Computed values

1. Sc4AgAlSi4(210) surface (space group P4/m): r²SCAN electron work function 4.35 eV
2. PtZn4 (space group I4/m), (231) surface: r²SCAN electron work function 4.41 eV
3. Li2NiGa(110) surface (space group F-43m), no spin: r²SCAN electron work function 3.78 eV
4. ordered Li2Mg0.5Hg0.5(010) surface (space group P21/m): r²SCAN electron work function 3.53 eV
5. CuSbTe(100) surface (space group C2/m): optB86b-vdW electron work function 4.10 eV
6. Zr5Sn3C(21-30) surface (space group P63/mcm): r²SCAN electron work function 4.39 eV
7. Ca2RhZn6(10-11) surface (space group R-3m): r²SCAN electron work function 3.12 eV
8. Heusler YbAu2In(331) surface: GGA-PBEsol electron work function 3.97 eV
9. Co2Ni5 (space group C2/c), (51-1) surface: r2SCAN+rVV10 electron work function 4.88 eV
10. Fe5Al4Si(113) surface (space group C2/m): r²SCAN electron work function 4.64 eV
11. Y6Cu2Ag(10-10) surface (space group P-62m): r2SCAN+rVV10 electron work function 2.88 eV
12. Zr2Ni2Si3(112) surface (space group Cmcm), no spin: r²SCAN electron work function 4.25 eV
13. Chevrel phase CaMo6S8(10-11) surface: r²SCAN electron work function 4.62 eV
14. Zr4AsTe5(100) surface (space group C2/m): r2SCAN+rVV10 electron work function 4.64 eV
15. CrB-type niobium monoboride(010) surface (space group Cmcm): r2SCAN+rVV10 electron work function 4.06 eV; vs observed: NbB (Cmcm): work function = 3.58 eV (extrapolated to 0 K from linear high-temperature dependence)
16. Ta2V3Si(10-10) surface (space group P63/mmc): GGA-PBEsol electron work function 4.43 eV
17. Sc3GaN2 (space group P63/mmc), (10-10) surface: LDA electron work function 3.25 eV
18. CrRu3(0001) surface (space group P63/mmc): r²SCAN electron work function 4.64 eV
19. Bi5Cu4S10(201) surface (space group C2/m): r2SCAN+rVV10 electron work function 5.34 eV
20. ZrNiGe2(112) surface (space group P4/nmm): r²SCAN electron work function 4.39 eV
21. Th2NiP2(10-13) surface (space group P63/mmc), no spin: r²SCAN electron work function 3.33 eV
22. MnAu4(301) surface (space group I4/m): r²SCAN electron work function 4.66 eV
23. Hf3Co(021) surface (space group Cmcm): r²SCAN electron work function 3.26 eV
24. MgAg6Zn6(011) surface (space group Immm): r²SCAN electron work function 4.19 eV
25. ScCo2Si2 (space group I4/mmm), (105) surface, no spin: r²SCAN electron work function 4.18 eV
26. MgZn2-type HfAl2(11-20) surface: r²SCAN electron work function 4.31 eV
27. HfVAs(101) surface (space group Pnma): r²SCAN electron work function 3.75 eV
28. Y4Ga2O(103) surface (space group I4/mmm): r2SCAN+rVV10 electron work function 2.71 eV
29. NiPtSi2(210) surface (space group P21/m), no spin: r²SCAN electron work function 5.17 eV
30. Mn5Ir(131) surface (space group Cmmm): r²SCAN electron work function 4.65 eV
31. Pd2BiSe(0001) surface (space group P-6m2): r2SCAN+rVV10 electron work function 5.49 eV
32. LiCa2Pd3 (space group R-3m), (11-23) surface: r²SCAN electron work function 3.25 eV